Calculated properties

We ran HSE06 on Na incorporated on the Al sublattice in luzonite Ga₀.₇₅Al₀.₂₅As (space group P4̄3m) (alloy with an ordered atomic arrangement) and found that its nearest-neighbour Na–As distance, charge state 0 is 2.71 Å, its off-center distance of the Na dopant, charge state 0 is 0.46 Å, its nearest-neighbour Na–As distance, charge state -1 is 2.65 Å, its off-center distance of the Na dopant, charge state -1 is 0.39 Å, its nearest-neighbour Na–As distance, charge state -2 is 2.60 Å and its off-center distance of the Na dopant, charge state -2 is 0.02 Å.